At the RPBE on r²SCAN geometries level, the recoil ejection of SiCl from the surface of initially bare Si(100), with buckled dimers (p(2×2)), then modified (added HCl: 3.4 per nm²) (kick along the outward normal to the group SiCl as a whole, which has 3 Si-Si bonds to the surface and whose Si lies 1.95 Å below the highest atom, 1.18 nm² cell at 0 K) (remark: the same calculation in r2SCAN missed its lab check on differences between elements' cohesive energies) shows an unrelaxed removal energy of neutral SiCl (all atoms fixed) of 5.49 eV.
According to HSE06 on r²SCAN geometries, the recoil ejection of OH from the surface of α-cristobalite SiO2(101) with 4.9 single silanols per nm² (T = 0 K, supercell area 1.63 nm², outward normal recoil of the whole OH species, with its O atom 0.18 Å deeper than the topmost atom and 1 O–Si bond to the surface) (remark: not checked against measurements) has an unrelaxed removal energy of neutral OH (all atoms fixed) of 6.10 eV.
According to r²SCAN+rVV10 on r²SCAN geometries, the recoil ejection of Cl from the surface of initially clean W(110) with 4.7 Cl atoms added per nm² (Cl knocked outward at 0° to the surface normal, no atom higher, 3 Cl-W bonds to the substrate, 0.85 nm² supercell at 0 K) (remark: the same calculation in r2SCAN missed its lab check on differences between elements' cohesive energies) has an energy to remove a neutral Cl atom to infinity without relaxation of 4.45 eV.
At the r²SCAN level, the recoil ejection of O from the surface of bare monoclinic HfO2(-111) (kick along the outward normal to the O atom, which has 3 O-Hf bonds to the surface and lies 0.46 Å below the highest atom, 1.31 nm² cell at 0 K) (remark: not checked against measurements) shows an energy to remove a neutral O atom to infinity without relaxation of 9.71 eV.